Calculated properties

Task: estimate the PBE0-D3(BJ)/SMD//B3LYP-D4 result for the aqueous cleavage of the Si-Si bond of Si(OH)3-SiH2PH2 (a cluster model of phosphorus-doped silicon) by water (in neat water with 3 additional explicit waters, associative route) (remark: this method missed its lab check; in ωB97M-V/SMD it lies below a neighboring minimum, so is no barrier from that side).
Answer: Gibbs energy of the first transition state relative to the separated reactants (Si-O forms, 25 °C) 57.0 kJ/mol and Gibbs energy of the third transition state relative to the separated reactants (2 H transfers, 25 °C) 56.8 kJ/mol

Task: estimate the TASK on r2SCAN+rVV10 geometries result for a hexagonal wurtzite Al0.67Sc0.33N(0001) slab between the Ti-terminated (111) surfaces of two TiN electrodes shorted together (8 cation planes thick, ordered alloy with zigzag chains of the rarer cation, rock-salt TiN strained to fit the film, abrupt single-domain model, with 1 N removed and 1 O added for each outermost cation at its top interface, polarized away from the top interface) (remark: the same calculation in HSE06 missed its lab check; the electrode is strained by up to 5.6%).
Answer: electron barrier (interface that the polarization points away from) 1.40 eV, electron barrier (interface that the polarization points toward) 2.12 eV, hole barrier (interface that the polarization points away from) 2.65 eV and hole barrier (interface that the polarization points toward) 1.93 eV

Q: What does DFT (r2SCAN) give for an O atom (bonded to 2 Ga and 1 Zn; 2.56 Å from the defect) at an O vacancy (charge 0; the missing O was bonded to 3 Ga; nearest metals Ga at 1.4 Å, Ga at 1.9 Å, Ga at 2.7 Å, Zn at 3.2 Å and Ga at 3.5 Å) in non-crystalline Ga-Zn oxide of metal composition Ga:Zn = 2:1 (remark: such values missed their lab check; a learned potential made the glass; the sign means little, as η is near 1)?
A: The quadrupole coupling C_Q of ¹⁷O is 4.62 MHz and the field-gradient asymmetry η is 0.92.

Q: What does PBEsol on r2SCAN geometries give for Mo interstitial in a-W2N (relaxation started from the biggest holes in the network, averaged over sites) (remark: the same calculation in r2SCAN missed its lab check; a learned potential made the glass; some hops end in hardly any well; single hops understate the barrier to diffusion)?
A: The barrier of the easiest single hop is 1.08 eV.

Task: estimate the DD-PBE0 on HSE06 geometries result for Tc at the Ga position in wurtzite gallium(III) nitride (charge +2, spin 1, about C3v symmetry, nucleus: Tc with 4 N at 1.90 to 1.92 Å, part of the defect and with the most spin) (remark: not checked against measurements).
Answer: quadrupole coupling eQVzz/h of ⁹⁹Tc -3.21 MHz

Q: What does r2SCAN on HSE06 geometries give for a Sn–vacancy defect pair (Sn_Ge–V_Si) in zinc-blende SiGe (F-43m, No. 216) (an ordered alloy, charge -1, spin 1/2, about Cs symmetry, nucleus: Sn with 3 Si at 2.73 Å and 3 Ge at 2.94 to 3.02 Å, part of the defect, 3.02 Å from the atom with the most spin) (remark: sensitive to the k-mesh; rough, as it's sensitive to the k-mesh; the isotropic part lacks core polarization)?
A: The isotropic ¹¹⁹Sn hyperfine coupling a is 180 MHz and the axial ¹¹⁹Sn hyperfine coupling b (A∥ = a + 2b) is -23.3 MHz.

Task: estimate the r2SCAN+rVV10//rev-vdW-DF2 result for CN* dissociation to C* and N* on the Co/Si termination of CoSi2(110) (remark: the same calculation in rev-vdW-DF2 missed its lab check).
Answer: activation barrier from the adsorbed reactant 1.57 eV

Task: estimate the r2SCAN ΔSCF result for a Ga atom (neighbours O at 1.88, 1.89, 1.89, 1.92 and 2.24 Å; nearest metal Zn at 2.92 Å; 2.38 Å from the defect) at interstitial H (charge +1; as a hydroxyl; nearest metals Ga at 2.4 Å, Ga at 2.4 Å, Zn at 2.6 Å, Zn at 2.7 Å and In at 2.8 Å) in amorphous InGaZnO_x (In/Ga/Zn molar ratio 1/2/1) (remark: not checked against measurements; a learned potential made the glass; without the cell's charged background, about 0.2 eV higher per unit of positive charge).
Answer: core-level Ga 2p binding-energy shift (relative to its element's mean in the defect-free film) 0.48 eV

Task: estimate the r2SCAN molecular dynamics result for one impact of a neutral 25 eV H atom on bare Ru(0001) (incident along the normal, on a line that passes 0.77 Å from Ru at the top and 1.30 Å from Ru 2.0 Å below the top, slab at 0 K, at the moment of the greatest force on the projectile) (remark: one trajectory, not a mean; leaves out the loss to the electrons, which may be larger).
Answer: force on the projectile 104.0 eV/Å, distance from the projectile to the nearest Ru atom 0.83 Å, depth of the projectile (below the host's highest atom, negative above it) 1.25 Å and kinetic energy of the projectile 6.40 eV

Task: estimate the PBEsol on HSE06 geometries result for an O vacancy (charge -2; 2.0 Å into the amorphous SiO2 from the interface; nearest its centre are Si at 1.1 Å, Si at 1.5 Å and O at 2.1 Å) in a stack of SiO2 on 4H-SiC(11-20) (remark: atoms' shifts narrowly missed their lab check; one small model of the interface; its carriers may lie in a trap of the stack's own; the defect has rebonded away from its first site).
Answer: initial-state O 1s binding-energy shift caused by the defect (one atom 2.8 Å from the defect's centre) -0.83 eV, initial-state C 1s binding-energy shift caused by the defect (one atom 2.8 Å from the defect's centre) -1.15 eV, initial-state Si 2p binding-energy shift caused by the defect (one atom 3.1 Å from the defect's centre) -1.49 eV, initial-state Si 2p binding-energy shift caused by the defect (one atom 3.2 Å from the defect's centre) -1.16 eV, initial-state O 1s binding-energy shift caused by the defect (one atom 3.5 Å from the defect's centre) -0.60 eV and initial-state Si 2p binding-energy shift caused by the defect (one atom 3.7 Å from the defect's centre) -0.71 eV

Task: estimate the ωB97M-V//ωB97X-D3(BJ) result for gaseous TeCl(NHtBu) (name: (tert-butylamido)chlorotellurium).
Answer: Te 5p share of the orbital emptied by vertical ionization 83 %, Cl 3p share of the orbital emptied by vertical ionization 12 % and root-mean-square radius of the orbital emptied by vertical ionization 1.8 Å

Q: What does hybrid DFT (HSE06) give for a S atom occupying an O lattice site (S_O) in monoclinic gallium oxide (three-coordinated O site next to two octahedral Ga, defect charge +2, S relaxed away from the ideal site)?
A: The distance from S to Ga (the 3rd nearest Ga among the neighbors of S and of its starting site) is 2.68 Å and the stretching force constant between S and Ga (the 3rd nearest Ga among the neighbors of S and of its starting site) is 1.8 eV/Å².

Q: What does hybrid DFT (HSE06) give for an Al–Al defect pair (Al_Hf–Al_Hf) in baddeleyite-type hafnium oxide (charge -1, spin 1/2, about C1 symmetry, nucleus: Hf with 7 O at 2.02 to 2.32 Å, 2.18 Å from the atom with the most spin) (remark: this charge is never the stable one; the isotropic part lacks core polarization)?
A: The isotropic ¹⁷⁷Hf hyperfine coupling a is -1.62 MHz and the axial ¹⁷⁷Hf hyperfine coupling b (A∥ = a + 2b) is 1.38 MHz.

Q: What does rev-vdW-DF2//r2SCAN+rVV10 give for the ligand transfer F* + AlCl(CH3)2 → CH3* + AlFCl(CH3), which hands CH3 to a top Sr atom (originally bonded to 7 F) on (111)-oriented SrF2 surface (1.29 nm² slab cell) (remark: r2SCAN+rVV10 missed its lab check on barriers; a higher saddle may lie on the way)?
A: The activation barrier (from the adsorbed state) is 2.42 eV, the transition-state energy (relative to the separated reactants) is 0.73 eV, the reverse barrier (from the adsorbed products) is 1.37 eV and the overall barrier (largest rise from any state to a later one, desorption included) is 2.90 eV.

Task: estimate the hybrid DFT (HSE06) result for the N-decorated V_O near the interface between the (100) face of orthorhombic Hf0.5Zr0.5O2 and amorphous SiO2 (within orthorhombic-phase Hf0.5Zr0.5O2 at a distance of 0.7 Å from interface 1) (remark: one site in one model; shallow levels aren't counted; the defect moves or rebonds away from this site; includes a wider rearrangement of the stack; a more oxidized form may be more stable; its depth differs with its charge).
Answer: stable charge with the Fermi level at the VBM of orthorhombic Hf0.5Zr0.5O2 5 e

Task: estimate the HSE06 on r2SCAN geometries result for an In atom (neighbours O at 2.08, 2.12, 2.12, 2.17 and 2.33 Å; nearest metal In at 3.18 Å; 2.23 Å from the defect) at an O vacancy with one H 3.7 Å away (charge 0; as H on metal; the missing O was bonded to 3 Ga; the metals nearest to the vacant site are Ga at 1.7 Å, In at 2.2 Å, In at 2.3 Å, In at 3.0 Å and Ga at 3.4 Å) in non-crystalline In-Ga oxide of metal composition In:Ga = 1:2 (remark: not checked against measurements; a learned potential made the glass; this method's Ga and In couplings were 30 to 70% too small in two measured radicals; the isotropic part lacks core polarization; this form is never the stable one in HSE06).
Answer: isotropic ¹¹⁵In hyperfine coupling 391 MHz, principal ¹¹⁵In hyperfine value (smallest in size) 369 MHz, principal ¹¹⁵In hyperfine value (middle in size) 371 MHz and principal ¹¹⁵In hyperfine value (largest in size) 435 MHz

Q: What does DD-r2SCAN give for Sb on Si's site next to Sb on Si's site in diamond cubic Si (Fd-3m) (net spin 0 μB at charge +2 and 1 μB at charge +1) (remark: the pair isn't bound at some charges; depends on the cell's size; from an extrapolated curve; such barriers missed their lab check, and real ones can be far lower)?
A: The classical capture barrier from the configuration-coordinate curves (hole capture at charge +1) is 2.40 eV.

Task: estimate the DFT (r2SCAN) result for an O atom (bonded to 3 Zn; to 1 In and 3 Zn without the defect; 1.49 Å from the defect) at interstitial H (charge +1; as a hydroxyl; nearest metals In at 2.4 Å, Zn at 2.4 Å, Zn at 2.5 Å, Zn at 2.6 Å and Zn at 2.7 Å) in amorphous InGaZnO_x (In/Ga/Zn molar ratio 2/1/3) (remark: not checked against measurements; a learned potential made the glass; without the cell's charged background, about 0.2 eV higher per unit of positive charge; with the core hole its sign may differ).
Answer: initial-state O 1s binding-energy shift (relative to its element's mean in the defect-free film) 0.01 eV and initial-state O 1s binding-energy shift (relative to the same atom without the defect) -0.22 eV

Q: What does TASK on r2SCAN geometries give for Pb-substituted Si3Ge (P-4m2, 4.17% of the Si sublattice, dopant concentration 1.5×10²¹ cm⁻³) (ordered (non-random) alloy, ordered array of neutral dopants, site adjacent to 2 Si and 2 Ge atoms, undoped-host r2SCAN cell, site point group C2v, SOC off) (remark: not checked against measurements; another form is close in energy, and other methods may prefer it)?
A: The number of free carriers per dopant in the host's bands is 0.00.

Q: What does PBEsol ΔSCF on r2SCAN+rVV10 geometries give for a C atom (in C7H14HfN3; bonded to 3 H and N; one of 2 alike) of the adsorbed product of the step O-Hf(C5H5)(NMe2)2* + N2H4 → O-Hf(C5H5)(NMe2)(NHNH2)* + HNMe2 (earlier: HfCp(NMe2)3 binds at O-H and loses NMe2 as HNMe2) on α-cristobalite SiO2(101) surface with 4.9 single silanol groups per nm² (adsorption density 0.61 nm⁻²) (remark: its lab check passed, but had no case like this; the product may have lower forms)?
A: The core-level C 1s binding energy (from the vacuum level of the adsorbate-free surface, calibrated to one measured line) is 291.09 eV.

Task: estimate the transition-state theory on ωB97M-V//r2SCAN+rVV10 result for the reaction O-H* + O-AlCl2* → (O)2AlCl* + HCl (later ligand exchange; following O-H* + AlCl3 → O-AlCl2* + HCl; the grafted Al is bonded to one O and two OH of the surface) on hydroxyl-terminated α-Al2O3(0001), 15.3 bridging OH per nm² (in-plane supercell area 1.37 nm²) (remark: r2SCAN+rVV10 missed its lab check on barriers; the products lie above the transition state).
Answer: log10 of the rate constant of crossing the barrier in s⁻¹ (100 °C) 5.6, log10 of the rate constant of crossing the barrier in s⁻¹ (200 °C) 7.0, log10 of the rate constant of crossing the barrier in s⁻¹ (300 °C) 8.0 and log10 of the rate constant of crossing the barrier in s⁻¹ (400 °C) 8.7

Task: estimate the transition-state theory on PBEsol result for a single W adatom on Cu(111) with Ru in a quarter of its top layer (remark: not checked against measurements; the adatom is metastable, as it's lower once it enters or rearranges the surface; the added element's arrangement is assumed; the prefactor is assumed, and may be tenfold off).
Answer: rate per path of exchange with a surface atom (25 °C) 0.00023 s⁻¹, rate per path of exchange with a surface atom (100 °C) 0.58 s⁻¹, rate per path of exchange with a surface atom (250 °C) 4700 s⁻¹ and rate per path of exchange with a surface atom (400 °C) 740000 s⁻¹

Task: estimate the r2SCAN+rVV10 on rescaled r2SCAN geometries result for O at a vacancy trap on the Zr sublattice of zirconium nitride (Fm-3m, No. 225) (relative to the vacancy-free host, O adjacent to 3 Zr and 4 N, H2O as O source and H2 as by-product, pure Zr as reservoir for the removed Zr) (remark: not checked against measurements; a site further from the vacancy may bind it more).
Answer: solution energy (without zero-point energy) 4.25 eV and solution energy (with zero-point energy from r2SCAN) 4.05 eV

Q: What does DD-PBE0 on HSE06 geometries give for the Ta interstitial (Ta_i) in zinc-blende gallium arsenide (charge +2, spin 3/2, about Td symmetry, nucleus: Ta with 4 Ga at 2.67 to 2.68 Å and 6 As at 2.84 Å, part of the defect and with the most spin)?
A: The net spin on the atom (in its Voronoi cell) is 1.701 electrons.